TiSb2O6F2 (space group P-3); r2SCAN meta-GGA; mean high-frequency relative permittivity 3.422; directionally averaged long-wavelength refractive index 1.850; signed birefringence (nε − nω) -0.287